Calculated properties

Crystal & Symmetry & System & Method & Remark & Result \\
\hline
Ni5Ba6O15 & No. 155 & Lu_Ba defect (8-fold site), 1 in every 6 substituted & PBEsol+U & - & theoretical largest spacing between adjacent energy levels near the Fermi level 1.090 eV; theoretical energy gap between occupied and unoccupied states 1.090 eV \\
Zn2ZrSc(110) surface & No. 225 & 9.3-Å-thick slab & r²SCAN+SOC & - & surface energy per unit area 1.58 J m⁻² \\
CuAg6(11-20) surface & No. 166 & 7.1-Å-thick slab & PET-MAD-S 1.6 (machine-learned potential) & - & surface energy per unit area 1.14 J m⁻² \\
Ga2STe2 & Imm2 & - & LDA & doubtful: it includes the strain energy of another functional's geometry & E_form -0.42 eV/atom \\